DFT results

With HSE06, we obtain for the (110) surface of Pd2AuZn (space group Fm-3m) (8.8 Å film) a density of states N(E) averaged over approximately E_F ± 0.2 eV of 0.190 states/eV per atom. With HSE06, we obtain for the (001) surface plane of FeCu8 (space group I4/mmm, #139) (film 5.3 angstroms in thickness) (remark: not the ground state) a density of states N(E) averaged over approximately E_F ± 0.2 eV of 0.336 states/eV per atom and a highest spin moment of any atom of 3.592 Bohr magnetons. Calculations on the (11-20) surface plane of AuSn2Sb (space group R-3m, #166) (film 4.2 angstroms in thickness) with PBEsol yield a density of states N(E) averaged over approximately E_F ± 0.2 eV of 0.466 states/eV per atom. With r2SCAN, we obtain for WPtAu (space group P4/nmm, #129) a density of states N(E) averaged over approximately E_F ± 0.2 eV of 0.411 states/eV per atom. With HSE06, we obtain for Y2IrNi (space group Fm-3m, #225) a density of states N(E) averaged over approximately E_F ± 0.2 eV of 0.422 states/eV per atom and an average band velocity magnitude at E_F of 7.565 10⁵ m/s. Calculations on Nb5W4 (space group I4/mmm, #139) with PBEsol yield a density of states N(E) averaged over approximately E_F ± 0.2 eV of 0.745 states/eV per atom, a G_Hill of 77.76 GPa, a Young's modulus (Voigt–Reuss–Hill average) of 210.2 GPa, an elastic constant C11 of 372.3 GPa, an elastic constant C12 of 168.2 GPa and an elastic constant C13 of 164.9 GPa. With r2SCAN, we obtain for the (11-20) surface of Hf4GaAsN2 (space group P-6m2) (8.2 Å film) a density of states N(E) averaged over approximately E_F ± 0.2 eV of 0.478 states/eV per atom. With HSE06, we obtain for a (0001) film of Pt2AuSn4 (about 9 Å thick (on the ordered crystal's own axes), with Al for the outermost Sn) (remark: doubtful) a density of states N(E) averaged over approximately E_F ± 0.2 eV of 0.463 states/eV per atom. With HISS, we obtain for the (010) surface plane of SrLa5Au6 (space group Cmmm, #65) (film 7.9 angstroms in thickness) a density of states N(E) averaged over approximately E_F ± 0.2 eV of 0.700 states/eV per atom. Calculations on SrMgPd4Sn2 (space group R-3m) with HSE06 yield a density of states N(E) averaged over approximately E_F ± 0.2 eV of 0.375 states/eV per atom. With PBEsol, we obtain for the (001) surface plane of VIr2 (space group I4_1/amd, #141) (film 11.5 angstroms in thickness) a density of states N(E) averaged over approximately E_F ± 0.2 eV of 1.063 states/eV per atom and a highest spin moment of any atom of 0.000 Bohr magnetons. Calculations on the (11-20) surface plane of Pd2NiAu (space group R-3m, #166) (film 5.5 angstroms in thickness) with PBEsol yield a density of states N(E) averaged over approximately E_F ± 0.2 eV of 1.430 states/eV per atom, a near-E_F spin polarization of -70.67 % and a highest spin moment of any atom of 1.002 Bohr magnetons. Calculations on the (001) surface plane of CrAl12 (space group Im-3, #204) (film 11.2 angstroms in thickness) with HSE06 yield a density of states N(E) averaged over approximately E_F ± 0.2 eV of 0.278 states/eV per atom. With r²SCAN+D3(BJ), we obtain for the (110) surface plane of Zr2PdAl (space group P4/mmm, #123) (film 10.6 angstroms in thickness) a density of states N(E) averaged over approximately E_F ± 0.2 eV of 0.702 states/eV per atom. Calculations on the (101) surface plane of Ti5Sb3 (space group I4/mcm, #140) (film 12.0 angstroms in thickness) with r2SCAN yield a density of states N(E) averaged over approximately E_F ± 0.2 eV of 0.896 states/eV per atom. With HSE06, we obtain for a (11-20) surface slab of SrAl (thickness ≈ 9 Å) a density of states N(E) averaged over approximately E_F ± 0.2 eV of 0.792 states/eV per atom.